Compound & System & Functional & Remark & Result \\
\hline
a-InGaZnO4 at a low density of 4.75 g/cm³ & O atom (bonded to 1 In and 2 Zn at 1.90 to 2.01 Å), sample 2, generated by quenching, no defect introduced & DFT-r2SCAN & such values missed their lab check; a learned potential made the glass & ¹⁷O C_Q 4.02 MHz; EFG tensor asymmetry 0.61 \\
amorphous In-Ga oxide (In:Ga = 3:1) & In atom (bonded to 5 O at 2.05 to 2.24 Å) (the higher in coupling of 2 such), defect-free, quenched sample 3 & r2SCAN with semicore states & such values missed their lab check, which had only other elements; a learned potential made the glass & ¹¹⁵In quadrupolar coupling constant C_Q 349 MHz \\